| formula | space group | system | method | remark | result |
|---|---|---|---|---|---|
| *CH3CO → *CH3C + *O over Rh(100) | - | - | optB88-vdW//rev-vdW-DF2 | not checked against measurements | ΔE_rxn (species adsorbed separately) 0.00 eV |
| Rh in place of one Ti atom 1.0 Å below the Si-terminated C49-TiSi2(021) surface | - | axes a < c < b | rev-vdW-DF2 | this method missed its lab check on pure metals; the real surface would probably be partly covered by its own adatoms | energy to replace one titanium atom with rhodium using the elemental solids as reservoirs 0.38 eV; seg. energy (ref. like site at depth 4.5 Å, negative favors this site) -1.36 eV |
| redox pair [WOF3(OH)(H2O)]⁻ (oxidized form) / [WF3(OH)3]²⁻ (reduced form) in aqueous solution | - | - | r2SCAN-D4/SMD//B3LYP-D4 with no outer waters and a literature proton hydration energy | the same calculation in ωB97M-V/SMD missed its lab check; the method's mean absolute error on like measurements is 0.26 V | E⁰ vs. standard hydrogen electrode -1.80 V |
| amorphous InGaZnO_x (In/Ga/Zn molar ratio 10/1/1) | - | O atom (bonded to 3 In; 3.32 Å from the defect) at an O vacancy with one H 3.1 Å away (charge -1; as H on metal; the missing O was bonded to 4 In; the metals nearest to the vacant site are In at 1.7 Å, In at 1.9 Å, In at 2.2 Å, In at 3.1 Å and In at 3.7 Å) | r2SCAN meta-GGA | such values missed their lab check; a learned potential made the glass; it may ionize in a larger cell; metals trap two of the electrons, and in HSE06 such forms are almost never as stable as charge +1 | ¹⁷O quadrupole coupling constant (C_Q) 4.93 MHz; quadrupolar asymmetry parameter ηQ 0.83 |
| 3C-SiC | F-43m | O on C's site, net spin 0 μB at charge +2 and 1 μB at charge +1 | r2SCAN meta-GGA | this method missed its lab check | trap level Et − Ev (2+/+) 1.45 eV; trap depth Ec − Et (2+/+) 0.28 eV |
| Ta | P42/mnm | Li on Ta's site, the lowest of the inequivalent sites | r2SCAN meta-GGA | - | Li Bader charge 0.81 e; magnetic moment on the Li atom 0 μ_B; defect relaxation volume -5.7 Å³; shortest lithium-tantalum distance 2.68 angstrom |
| an O vacancy near the interface of SiO2 on the polar faces of Al0.25Ga0.75N | - | 1.0 Å into the amorphous SiO2 from interface 1, the metal face, (0001), of Al0.25Ga0.75N against SiO2, at a site bonded to 1 Al + 1 Si | HSE06 hybrid DFT | one site in one model; one charge is only metastable; this method missed its lab check | ε(0/-2) − E_VBM, Al0.25Ga0.75N 3.97 eV; (0/-2) charge transition level below the CBM of Al0.25Ga0.75N -0.25 eV; Et − Ev (0/-2), a-SiO2 4.97 eV; depth of the (0/-2) defect level below the conduction band edge of amorphous SiO2 2.51 eV |
| gas-phase insertion NbH3Cp2 + SiCl2 → NbH2(SiHCl2)Cp2 | - | - | PW6B95-D3(BJ)//ωB97X-D3(BJ) | the same calculation in ωB97M-V missed its lab check on activation energies | activation enthalpy at 298 K relative to the separated reactants on the singlet surface -54.5 kJ mol⁻¹ |
| SiO2/Si0.75Ge0.25(001) strained to Si | - | Si dangling bond (backed by two Si and one Ge, a centre of the Pb family) with added OH near the interface, 0.9 Å into the Si0.75Ge0.25 from interface 1 | r2SCAN meta-GGA | one site in one model; this method missed its lab check | O-H bond length, charge state 0 0.962 angstrom; harmonic O-H stretch wavenumber, charge state 0 3808 1/cm; anharmonic ν̃(O–H) stretch, charge state 0 3638 1/cm; O-D stretch frequency in the harmonic approximation, charge state 0 2773 1/cm; anharmonic O-D stretch wavenumber at charge state 0 2681 1/cm |
| hydroxylated m-ZrO2(-111) (4.5 bridging OH nm⁻²) | - | reaction O-Zr(NEtMe)3* + OH → O-Zr(NEtMe)2(OH)* + NEtMe (ligand's substitution by a radical; following O-H* + Zr(NEtMe)4 → O-Zr(NEtMe)3* + HNEtMe; the grafted Zr is bonded to two O of the surface), 1.33 nm² cell | r2SCAN+rVV10 | - | ΔZPE of reaction (separated reactants → separated products) 0.00 eV |
| silicon carbodiimide nitride | Aea2 | Pt_{C} defect | HSE06 hybrid DFT | spin-orbit coupling matters here, and is left out; less sure for a partly filled d or f shell; the carriers may be the host's own; a charge may not be stable; the host's gap may be too narrow | trap level Et − Ev (2−/3−) 4.72 eV; trap depth Ec − Et (2−/3−) 1.06 eV; trap level Et − Ev (3−/4−) 5.41 eV; trap depth Ec − Et (3−/4−) 0.37 eV |
| clean Si(100)-p(2×2) with buckled dimers | - | one impact of a neutral 25 eV Kr atom, incident along the normal, on a line that passes 1.79 Å from Si at the top and 0.84 Å from Si 1.4 Å below the top, slab at 0 K | PBEsol on r2SCAN geometries | not checked against measurements; not converged with the k-mesh; one trajectory, not a mean | permanent energy change of the relaxed substrate and any sputtered or scattered species at rest, referenced to the unbombarded substrate and free projectile 1.49 eV |
| magnesium oxide | - | Au_{Mg} defect, charge +2, spin 1/2, about D4h symmetry, nucleus: Mg with 6 O at 2.04 to 2.11 Å, 4.29 Å from the atom with the most spin, mean of 2 alike | DD-PBE0 on HSE06 geometries | - | ²⁵Mg nuclear quadrupole coupling constant -0.73 MHz; Voronoi atomic spin population ρ 0.010 electrons |
| rutile TiO2/HfO2 (101) superlattice | - | 3 and 1 cation planes in turn, stress-free, space group P21/c, the ideal rutile cell's axes | PBEsol on r2SCAN+rVV10 geometries | this method missed its lab check; the rutile cell can't hold a distortion that may lower it | high-frequency dielectric constant along a 6.51; high-frequency dielectric constant along b 6.62; optical dielectric constant along the c axis 7.56 |
| a-InGaZnO4 cooled at a rate of 3 × 10¹² K/s | - | Ga atom (neighbours O at 1.77, 1.78 and 1.78 Å; nearest metal Ga at 3.05 Å; 2.4 Å from the defect) at an O vacancy (charge +2; the missing O was bonded to 1 In, 1 Ga and 1 Zn; nearest metals In at 2.1 Å, Ga at 2.4 Å, Zn at 2.7 Å, Ga at 3.6 Å and Ga at 3.7 Å) | LAK ΔSCF on r2SCAN geometries | not checked against measurements; a learned potential made the glass; includes a lasting rearrangement of the glass; without the cell's charged background, about 0.2 eV higher per unit of positive charge | gallium 2p core-level binding energy minus its mean value in the film without defects 1.53 eV |
| indium gallium oxide (amorphous, 1 In per 1 Ga) | - | In atom (with a share of the trapped electrons; neighbours O at 2.07, 2.17, 2.48 and 2.62 Å; nearest metal In at 2.73 Å; 2.67 Å from the defect) at interstitial H (charge -1; as a hydroxyl; nearest metals Ga at 2.4 Å, Ga at 2.6 Å, Ga at 2.6 Å, In at 2.7 Å and In at 3.4 Å) | HSE06 on r2SCAN geometries | such values missed their lab check, which had only other elements; a learned potential made the glass; metals trap two of the electrons, and in HSE06 such forms are almost never as stable as charge +1 | ¹¹⁵In NMR quadrupolar coupling parameter C_Q -502 MHz; quadrupolar asymmetry parameter ηQ 0.66 |
| Ge(110):H (1 H per top Ge) | - | etch step (*Ge)(*GeH)2Ge• + BCl3(g) → (*Ge)(*GeH)2GeCl + BCl2(g) (the dangling bond taking Cl from BCl3), 1.36 nm² cell | HSE06-D3(BJ)//r2SCAN+rVV10 with a ωB97M-V cluster correction | not checked against measurements; the product is barely a minimum | ΔE (separated reactants → adsorbed products) 1.09 eV; desorption energy of the gas-phase product 0.29 eV |
| HfC | Fm-3m | In migration by the vacancy mechanism, on C's site, paired with a vacancy of C | r2SCAN meta-GGA | not checked against measurements | binding energy of the solute–vacancy pair (positive values mean binding) 0.09 eV |
| amorphous SiOCN with 11% H (modelled as Si40O40N18C10H14) | - | reaction Si-C + HCl → Si-Cl + H-C of one molecule with one Si-C bond, at one 2.02 Å bond picked as typical, with the attacked Si bonded to 2 O and 2 C, and the leaving C to 4 Si at angles of 100°, 110° and 122° to the bond, at the transition state | r2SCAN+rVV10 | the glass is a bond-switching model; other bonds change too; the highest of 2 saddles | Bader charge on Si at the site of attack 3.10 e; AIM charge on the departing carbon atom -2.74 e; partial charge (Bader) on the molecule's Cl -0.76 e; net Bader charge on the transferring H 0.64 e |
| Mo(211) surface carrying 8.3 adsorbed bromine atoms per nm², with no termination before adsorption | - | removal of one surface atom as MoBr4(g), 0.97 nm² cell | rev-vdW-DF2//r2SCAN+rVV10 | not checked against measurements; an upper bound; r2SCAN+rVV10's magnetism here may be an artefact | ΔE_rem (minimum over sites found, any ligands supplied by the surface) 8.14 eV |
| sapphire (alumina) | - | Te_{O} defect, net spin 1 μB at charge +5 and 0 μB at charge +4, in a metastable form at charge +4 | DD-r2SCAN | it has rearranged away from the named sites; an unsure charge correction | trap level Et − Ev (5+/4+) 2.93 eV; trap depth Ec − Et (5+/4+) 7.22 eV |
| splitting of SiH3SiH2SiH2* into SiH3SiH2* + SiH2* on the mixed cobalt/silicon-terminated CoSi2(110) surface | - | - | r2SCAN+rVV10//rev-vdW-DF2 | the same calculation in rev-vdW-DF2 missed its lab check; a bond is so stretched that an adsorbate may be little more than its pieces; the barrier may be far too high, as the path may not begin at the reactant's lowest pose | intrinsic activation energy of the surface step, from the adsorbed reactant 0.90 eV |
| SiO2/4H-SiC(11-20) interface | - | C atom (bonded to 4 Si at 1.86 to 1.90 Å; 3.2 Å from the defect's centre; 6.8 Å into the 4H-SiC from the other interface) at Si on C's site (charge 0; 6.8 Å into the 4H-SiC from the interface) in a stack | HSE06 ΔSCF | atoms' shifts narrowly missed their lab check; one small model of the interface | ΔEB(C 1s) relative to the same atom in the defect-free system -0.04 eV |
| the reaction CH3NH2* → CH2NH2* + H* on Al/Ru-terminated RuAl(110) | - | - | harmonic transition-state theory on optB88-vdW//rev-vdW-DF2 | the same calculation in rev-vdW-DF2 missed its lab check on barriers | decadic logarithm of the forward rate coefficient in s⁻¹ at 200 °C 5.4; decadic logarithm of the forward rate coefficient in s⁻¹ at 300 °C 6.6; decadic logarithm of the forward rate coefficient in s⁻¹ at 400 °C 7.5; lg(k_rev/s⁻¹) at 300 °C, site-normalised, unit coverages 5.3; log10 γ at 300 °C, γ = reaction probability per gas-surface collision -0.2 |
| 2D SnSiSe2 (SnS prototype), top Si+Se, bottom Sn+Se | - | relaxed from a polar start | HSE06 on r2SCAN+rVV10 geometries | not checked against measurements; another form is lower than the polar one | valence band edge with respect to the vacuum above, at 0.80 of the distance from Γ to X -5.667 eV; conduction band minimum at Y relative to the top vacuum level -4.316 eV |
| initially bare cubic TaN(100), then modified (added Cl: 5.2 per nm²) | - | recoil ejection of Cl from the surface, kick along the outward normal to the Cl atom, which has 1 Cl-Ta bond to the surface and is outermost, 0.77 nm² cell at 0 K, one trajectory after a recoil of 4.47 eV | r2SCAN molecular dynamics | - | net upward shift of the chlorine atom 10.61 fs into the trajectory 0.50 angstrom; net upward shift of the chlorine atom 23.85 fs into the trajectory 1.03 angstrom; net upward shift of the chlorine atom 40.07 fs into the trajectory 1.55 angstrom; net upward shift of the chlorine atom 59.72 fs into the trajectory 2.06 angstrom; net upward shift of the chlorine atom 82.17 fs into the trajectory 2.55 angstrom |
| calcium-doped ZnO, hexagonal BN-like polymorph with planarity enforced, 8.33% cation-site doping | - | clamped to the wurtzite phase's (0001) plane at +3% biaxial strain, one quasi-random Zn44Ca4O48 cell | r2SCAN meta-GGA | not checked against measurements | energy difference from the wurtzite film, E − E_film(wurtzite) 98.0 meV per formula unit |
| amorphous InGaZnO_x (In/Ga/Zn molar ratio 2/3/1) | - | O atom (bonded to 2 In and 1 Ga; 2.71 Å from the defect) at interstitial H (charge +1; as a hydroxyl; nearest metals Zn at 2.3 Å, Ga at 2.6 Å, In at 2.6 Å, In at 2.7 Å and Ga at 2.9 Å) | HSE06 on r2SCAN geometries | such values missed their lab check; a learned potential made the glass | ¹⁷O quadrupole coupling constant (C_Q) 5.21 MHz |
| ferroelectric orthorhombic hafnium oxide | - | La_{Hf}-Y_{Hf} complex, charge -1, spin 1/2, about C1 symmetry, nucleus: Hf with 7 O at 2.03 to 2.27 Å, 2.06 Å from the atom with the most spin | HSE06 hybrid DFT | this charge is never the stable one; the electron may be partly the host's own; the isotropic part lacks core polarization | isotropic component of the ¹⁷⁷Hf hyperfine tensor -25.6 MHz; ¹⁷⁷Hf anisotropic hyperfine parameter b (A∥ = a + 2b) -0.76 MHz |
| a single Mn adatom on Ag(100) | - | - | transition-state theory on PBEsol with r2SCAN+rVV10's prefactor | the same calculation in r2SCAN+rVV10 missed its lab check on barriers | per-path rate constant for hopping in the lowest-barrier direction at 25 °C 400 s⁻¹; per-path rate constant for hopping in the lowest-barrier direction at 100 °C 39000 s⁻¹; per-path rate constant for hopping in the lowest-barrier direction at 250 °C 7.3e+06 s⁻¹; per-path rate constant for hopping in the lowest-barrier direction at 400 °C 1.3e+08 s⁻¹ |
| the aqueous cleavage of the Si-O bond of Si(OH)3-OH by HF2⁻ | - | 6 further explicit waters, etchant at 1 mol/L, associative path | ωB97M-V/SMD//B3LYP-D4 | this method missed its lab check | product complex (PC) electronic energy relative to infinitely separated reactants -67.9 kJ mol⁻¹ |
| (101)-oriented α-cristobalite SiO2 with 4.9 × 10¹⁴ surface F atoms/cm² | - | surface O atom (bonded to 2 Si, and to Zr of the adsorbate; 1.3 Å below the adsorbate-free surface's top heavy atom) beside reacted Zr(NMe2)4 (split into C6H18FN3Zr (with F from the slab, on O and Si) and C2H6N (on Si)), coverage 0.61 per nm² | r2SCAN ΔSCF on r2SCAN+rVV10 geometries | its lab check passed, but had no case like this; other products may be lower | O 1s binding energy (referenced to the vacuum level of the adsorbate-free surface, calibrated to one measured line) 538.76 eV; O 1s CLS relative to the substrate component -0.22 eV; O 1s initial-state shift vs. the substrate line 0.12 eV; final-state contribution to the O 1s core-level shift relative to the substrate peak -0.34 eV |